* α-Al₂O₃, (N_O + N_O) complex, charge +2, spin 1, about C1 symmetry, nucleus: Al with 5 O at 1.83 to 1.98 Å and 1 N at 2.12 Å, 2.9 Å from the atom with the most spin: HSE06 hybrid DFT (remark: the isotropic part lacks core polarization) ²⁷Al Fermi contact coupling A_iso 18.6 MHz, ²⁷Al dipolar hyperfine coupling b (A∥ = a_iso + 2b) 3.42 MHz
* polar orthorhombic (Pca21) ZrO₂, (001) film at +1% biaxial strain, uniform polarization reversal with the polar and spacer layers swapping roles: r2SCAN+rVV10 (remark: this method missed its lab check; real films switch at far lower fields) intrinsic switching field from the maximum slope of the energy path, forward 10.4 MV/cm, Ec,int from the path's maximum slope, backward direction 10.4 MV/cm
* pristine (111) facet of Cu, ordered monolayer of the thiol C12H10S (R-SH → RS* + ½ H2, R = biphenyl-4-yl), 3.64 molecules per nm², 1 per cell: r2SCAN+rVV10 on rev-vdW-DF2 geometries (remark: not checked against measurements) work function of the unfunctionalized surface 4.95 eV
* an antiparallel bilayer of ZrSe2 in AbC AcB stacking, under a vertical pressure of 4 GPa, sites lettered from the bottom, anions in capitals: HSE06 on r2SCAN+rVV10 geometries (remark: not checked against measurements) VBM at Γ relative to the vacuum level above -6.119 eV, contribution of layer 1 from the bottom to the valence band maximum 64 %, contribution of layer 2 from the bottom to the valence band maximum 36 %, vacuum-aligned CBM at M (top-side vacuum reference) -4.967 eV, CBM weight on layer 1 from the bottom 22 %, CBM weight on layer 2 from the bottom 78 %
* Ru (P6₃/mmc, hexagonal), Al solute–vacancy exchange jump into a neighboring Ru site, 2.64 Å jump with fractional vector 0.33, 0.67, 0.5: r2SCAN + a wind-force scattering model (remark: this method missed its lab check; its sign is often wrong in transition metals) electron-wind coefficient K = Z*_wind ρ for current along the jump (negative for a push along the electron flow) 70 micro-ohm cm, electron-wind coefficient K = Z*_wind ρ for current along c (negative for a push along the electron flow) 80 micro-ohm cm, wind-force coefficient K, product of the wind effective valence and the resistivity, with current normal to the c axis (negative = pushed with the electron flow) 51 micro-ohm cm
* a-Si₃N₄ surface bearing 4.3 NH₂ groups and 4.3 NH groups per nm², reaction N-H* + Mo(NtBu)2(NMe2)2 → N-Mo(NtBu)2(NMe2)* + HNMe2 (Mo(NtBu)2(NMe2)2 = bis(tert-butylimido)bis(dimethylamido)molybdenum) at a full inhibitor layer of butanal (bound by butanal → C4H8O*; 0.9 per nm²), 1.16 nm² cell: r2SCAN+rVV10 (remark: one patch of a glass that a learned potential made; the slab has a lower form) shorter reacting H–N bond distance at the saddle point 1.26 Å, longer forming-or-breaking H-N distance at the TS 1.30 Å, shorter reacting Mo–N bond distance at the saddle point 2.18 Å, longer forming-or-breaking Mo-N distance at the TS 2.46 Å
* the reaction BHOH* → BOH* + H* on Mo(111): rev-vdW-DF2 (remark: this method missed its lab check) activation energy from the adsorbed reactant 0.24 eV
* aqueous-phase rupture of the Ge–O linkage in Ge(OH)₃-OSiH₃, a cluster mimicking the oxide on SiGe, by the H₂PO₄⁻ anion, 3 further explicit waters, etchant at 1 mol/L, associative path: ωB97M-V/SMD//B3LYP-D4 (remark: this method missed its lab check) Gibbs energy change ΔG for forming the prereaction complex from the separated reactants at 25 °C 6.7 kJ/mol, Gibbs energy of activation Δ‡G for TS1 measured from the isolated reactants (formation of the Ge-O bond, 25 °C) 22.5 kJ/mol, ΔGIM relative to the sum of the isolated reactants (adduct intermediate, T = 25 °C) 9.0 kJ/mol, ΔG_TS2 (Ge-O breaking + H transfer, T = 25 °C, relative to the free reactants) 30.4 kJ/mol, G(product complex) − G(separated reactants) at 25 °C 12.5 kJ/mol